- amorphous 3:1:1 indium-gallium-zinc oxide, O atom (bonded to 3 In and 1 Ga at 1.88 to 2.38 Å), defect-free, quenched sample 4: HSE06 on r²SCAN geometries (remark: such values missed their lab check; a learned potential made the glass) quadrupole coupling C_Q of ¹⁷O -3.46 MHz
- amorphous 5:1:6 indium-gallium-zinc oxide, O atom (bonded to 3 In and 1 Zn; 2.64 Å from the defect) at interstitial H (charge -1; as H on metal; nearest metals In at 1.9 Å, Zn at 1.9 Å, Zn at 2.4 Å, In at 2.5 Å and Ga at 3.2 Å): r2SCAN (remark: such values missed their lab check; a learned potential made the glass; usually not the lowest form at this charge; the sign means little, as η is near 1) quadrupole coupling C_Q of ¹⁷O -2.53 MHz, field-gradient asymmetry η 0.92
- amorphous In-Zn oxide (In:Zn = 2:1), O atom (bonded to 4 In; 3.59 Å from the defect) at an O vacancy (charge +2; the missing O was bonded to 3 In; nearest metals In at 2.1 Å, In at 2.6 Å, In at 3.4 Å, In at 3.5 Å and In at 3.5 Å): LAK on r²SCAN geometries (remark: such values missed their lab check; a learned potential made the glass; the sign means little, as η is near 1) quadrupole coupling C_Q of ¹⁷O 2.09 MHz
- amorphous InGaZnO$_4$ generated with a cooling rate of 3 K/ps, O atom (bonded to 1 In and 2 Ga; 1.77 Å from the defect) at interstitial H (charge +1; as a hydroxyl; nearest metals Zn at 2.3 Å, Ga at 2.4 Å, In at 2.5 Å, In at 2.8 Å and Zn at 3.0 Å): LAK on r²SCAN geometries (remark: such values missed their lab check; a learned potential made the glass; includes a lasting rearrangement of the glass) quadrupole coupling C_Q of ¹⁷O 4.55 MHz
- a-InZnO (In:Zn = 1:2), O atom (bonded to 2 In and 2 Zn; 3.42 Å from the defect) at interstitial H (charge -1; as a hydroxyl; nearest metals Zn at 2.3 Å, Zn at 2.4 Å, Zn at 2.5 Å, In at 2.8 Å and Zn at 3.0 Å): LAK on r²SCAN geometries (remark: such values missed their lab check; a learned potential made the glass; metals trap two of the electrons, and in HSE06 such forms are almost never as stable as charge +1) quadrupole coupling C_Q of ¹⁷O 2.31 MHz
- amorphous 4:2:3 indium-gallium-zinc oxide, O atom (bonded to 2 In and 2 Zn at 1.98 to 2.13 Å), defect-free, quenched sample 4: LAK on r²SCAN geometries (remark: such values missed their lab check; a learned potential made the glass) quadrupole coupling C_Q of ¹⁷O 2.92 MHz
- amorphous 5:1:3 indium-gallium-zinc oxide, O atom (bonded to 3 In and 1 Zn at 2.02 to 2.22 Å), defect-free, quenched sample 2: LAK on r²SCAN geometries (remark: such values missed their lab check; a learned potential made the glass) quadrupole coupling C_Q of ¹⁷O 2.64 MHz
- amorphous 1:1:2 indium-gallium-zinc oxide, O atom (bonded to 2 In and 2 Zn at 1.99 to 2.12 Å), defect-free, quenched sample 6: LAK on r²SCAN geometries (remark: such values missed their lab check; a learned potential made the glass) quadrupole coupling C_Q of ¹⁷O -1.04 MHz
- a-InGaO (In:Ga = 3:1), O atom (bonded to 1 In and 2 Ga; 3.89 Å from the defect) at an O vacancy holding one H (charge -1; as H on metal; the missing O was bonded to 2 In and 1 Ga; nearest metals In at 2.0 Å, In at 2.0 Å, In at 3.4 Å, In at 3.4 Å and In at 3.5 Å): HSE06 on r²SCAN geometries (remark: such values missed their lab check; a learned potential made the glass; metals trap two of the electrons, and in HSE06 such forms are almost never as stable as charge +1) quadrupole coupling C_Q of ¹⁷O 5.20 MHz
- amorphous In-Ga-Zn oxide (In:Ga:Zn = 3:1:2), O atom (bonded to 1 In, 1 Ga and 2 Zn at 1.87 to 2.38 Å), defect-free, quenched sample 7: r2SCAN (remark: such values missed their lab check; a learned potential made the glass) quadrupole coupling C_Q of ¹⁷O 2.08 MHz, field-gradient asymmetry η 0.88
- amorphous 1:2:1 indium-gallium-zinc oxide, O atom (neighbours Ga at 1.89 Å (which has 4 O), Zn at 1.99 Å (4 O), Ga at 1.99 Å (4 O), In at 2.29 Å (5 O); 2.43 Å from the defect) at interstitial H (charge -1; as H on metal; nearest metals Ga at 1.7 Å, In at 2.1 Å, In at 2.4 Å, Zn at 2.8 Å and In at 3.0 Å): LAK on r²SCAN geometries (remark: such values missed their lab check; a learned potential made the glass; usually not the lowest form at this charge; includes a lasting rearrangement of the glass) quadrupole coupling C_Q of ¹⁷O -2.81 MHz, field-gradient asymmetry η 0.49
- amorphous 1:3:6 indium-gallium-zinc oxide, O atom (bonded to 3 Ga; 3.11 Å from the defect) at an O vacancy (charge +2; the missing O was bonded to 1 Ga and 2 Zn; nearest metals Zn at 1.9 Å, Ga at 2.4 Å, Zn at 2.5 Å, Ga at 2.8 Å and Zn at 3.6 Å): r2SCAN (remark: such values missed their lab check; a learned potential made the glass) quadrupole coupling C_Q of ¹⁷O 5.29 MHz, field-gradient asymmetry η 0.52
- amorphous 4:1:1 indium-gallium-zinc oxide, O atom (bonded to 3 In and 1 Ga; 2.99 Å from the defect) at an O vacancy holding one H (charge +1; as H on metal; the missing O was bonded to 3 In and 1 Ga; nearest metals In at 2.2 Å, In at 2.3 Å, Zn at 2.8 Å, In at 2.8 Å and Ga at 3.3 Å): r2SCAN (remark: such values missed their lab check; a learned potential made the glass) quadrupole coupling C_Q of ¹⁷O -2.12 MHz, field-gradient asymmetry η 0.50
- amorphous 2:2:1 indium-gallium-zinc oxide, O atom (bonded to 2 In and 2 Zn; 3.36 Å from the defect) at interstitial H (charge +1; as a hydroxyl; nearest metals Ga at 2.5 Å, Zn at 2.6 Å, In at 2.8 Å, In at 2.8 Å and In at 3.0 Å): LAK on r²SCAN geometries (remark: such values missed their lab check; a learned potential made the glass) quadrupole coupling C_Q of ¹⁷O 3.10 MHz
- amorphous In-Zn oxide (In:Zn = 1:1), O atom (bonded to 2 In and 2 Zn; 3.98 Å from the defect) at an O vacancy holding one H (charge +1; as H on metal; the missing O was bonded to 3 In and 1 Zn; nearest metals Zn at 1.9 Å, In at 2.2 Å, In at 2.6 Å, In at 2.7 Å and Zn at 2.7 Å): HSE06 on r²SCAN geometries (remark: such values missed their lab check; a learned potential made the glass) quadrupole coupling C_Q of ¹⁷O 2.99 MHz
- a-Ga$_2$O$_3$, O atom (bonded to 4 Ga; to 3 Ga without the defect; 2.97 Å from the defect) at interstitial H (charge -1; as a hydroxyl; nearest metals Ga at 2.6 Å, Ga at 2.6 Å, Ga at 2.8 Å, Ga at 2.9 Å and Ga at 3.1 Å): HSE06 on r²SCAN geometries (remark: such values missed their lab check; a learned potential made the glass; metals trap two of the electrons, and in HSE06 such forms are almost never as stable as charge +1; includes a lasting rearrangement of the glass) quadrupole coupling C_Q of ¹⁷O 2.95 MHz